[LAK ΔSCF on r2SCAN geometries] low-density amorphous InGaZnO4 (5.53 g/cm³), Ga atom (with a share of the trapped electrons; neighbours O at 1.81, 1.91 and 1.96 Å; nearest metal In at 2.60 Å; 1.54 Å from the defect) at an O vacancy (charge 0; the missing O was bonded to 1 In and 2 Ga; nearest metals Ga at 1.5 Å, In at 1.7 Å, Ga at 2.5 Å, Zn at 3.3 Å and In at 3.4 Å) (remark: not checked against measurements; a learned potential made the glass): Ga 2p BE shift vs. mean Ga BE of the defect-free film = -0.90 eV
[HSE06 ΔSCF on r2SCAN geometries] amorphous Ga2O3, Ga atom (with a share of the trapped electrons; neighbours O at 1.86, 1.94, 1.94 and 2.12 Å; nearest metal Ga at 2.54 Å; 1.7 Å from the defect) at an O vacancy (charge 0; the missing O was bonded to 3 Ga; nearest metals Ga at 1.5 Å, Ga at 1.7 Å, Ga at 2.0 Å, Ga at 2.8 Å and Ga at 3.1 Å) (remark: not checked against measurements; a learned potential made the glass): Ga 2p BE shift vs. mean Ga BE of the defect-free film = -0.15 eV